Simulation summary

[isotropic Eliashberg theory in PBEsol] hexagonal Nb3Re3Si2B [P-62m]: superconducting temperature by isotropic Eliashberg theory = 5.5 K
[isotropic Eliashberg theory in r2SCAN] hexagonal Y3Al2Si4 [P-6m2]: superconducting temperature by isotropic Eliashberg theory = 3.6 K
[isotropic Eliashberg theory in PBEsol] Nb2ReRu [Fm-3m]: superconducting temperature by isotropic Eliashberg theory = 11.4 K
[isotropic Eliashberg theory in PBEsol] hexagonal Ti2HgC [P63/mmc]: superconducting temperature by isotropic Eliashberg theory = 0.0 K
[isotropic Eliashberg theory in PBEsol] Lu3ScPb2Te2 [P3m1]: superconducting temperature by isotropic Eliashberg theory = 0.0 K
[isotropic Eliashberg theory in r2SCAN] trigonal Ag3O [P-31m]: superconducting temperature by isotropic Eliashberg theory = 0.0 K
[isotropic Eliashberg theory in PBEsol] cubic AsTe [Fm-3m]: superconducting temperature by isotropic Eliashberg theory = 6.8 K
[isotropic Eliashberg theory in PBEsol] La3Pd2Al7 [R-3m]: superconducting temperature by isotropic Eliashberg theory = 0.7 K